tetragonal ScCr2Co (P4/nmm)
functional: r2SCAN meta-GGA
magnetic moment per atom: 0.00 μ_B/atom

tetragonal Nb7V2O9 (P4/mmm)
functional: r2SCAN meta-GGA
magnetic moment per atom: 0.01 μ_B/atom

KSr2OsTc2O9 (I4/mmm)
functional: HSE06 hybrid DFT
magnetic moment per atom: 0.00 μ_B/atom

orthorhombic Y4B3 (Cmcm)
functional: r2SCAN meta-GGA
remark: the magnetic order is undecided
magnetic moment per atom: 0.03 μ_B/atom

triclinic FeInIrS5 (P-1)
functional: r2SCAN+rVV10
magnetic moment per atom: 0.00 μ_B/atom

NbMnC (P4/nmm)
functional: r2SCAN meta-GGA
magnetic moment per atom: 0.00 μ_B/atom

rhombohedral ordered CaTe0.2S0.8 (R-3m)
functional: r2SCAN+rVV10
magnetic moment per atom: 0.00 μ_B/atom

rhombohedral AlSbO3 (R-3)
functional: r2SCAN+rVV10
magnetic moment per atom: 0.00 μ_B/atom

Ca2LuY2Co5C5 (P-4m2)
functional: r2SCAN meta-GGA
magnetic moment per atom: 0.00 μ_B/atom

rhombohedral Ca3AsP (R3c)
functional: r2SCAN meta-GGA
magnetic moment per atom: 0.00 μ_B/atom

tetragonal ordered Ga0.75Al0.25As (I-42m)
functional: r2SCAN meta-GGA
magnetic moment per atom: 0.00 μ_B/atom

tetragonal CoGa2 (P4/mmm)
functional: DFT-LDA
magnetic moment per atom: 0.00 μ_B/atom